We ran transition-state theory on HSE06-D3(BJ)//r2SCAN+rVV10 on octylphosphonic acid adsorbed on methylated amorphous SiO2 (a model of SiOCH), with 2.8 Si-CH3 and 1.4 OH per nm² (2.90 nm² cell) (remark: not checked against measurements; one patch of a glass that a learned potential made; the slab may have a lower form) and found that its Arrhenius activation energy of molecular desorption (250 °C) is 1.52 eV, its log10 of the rate constant of molecular desorption in s⁻¹ (150 °C) is 2.7, its log10 of the rate constant of molecular desorption in s⁻¹ (250 °C) is 6.1, its log10 of the rate constant of molecular desorption in s⁻¹ (350 °C) is 8.5 and its log10 of the rate constant of molecular desorption in s⁻¹ (450 °C) is 10.2.